Computed values

At the r2SCAN+U level, FePO4 (#33) shows an electric field gradient Vzz at Fe of 1.20 ×10²¹ V/m², a (Vxx − Vyy)/Vzz at the Fe site of 0.78, an electric field gradient Vzz at P of -0.30 ×10²¹ V/m² and a (Vxx − Vyy)/Vzz at the P site of 0.11.
At the r²SCAN level, Mg2MnPd3 (#12) shows an electric field gradient Vzz at Mn of -1.45 ×10²¹ V/m², a (Vxx − Vyy)/Vzz at the Mn site of 0.17, a magnitude of the Mn quadrupole coupling constant of 11.5 MHz and a highest pure quadrupole resonance frequency of manganese of 3.44 MHz.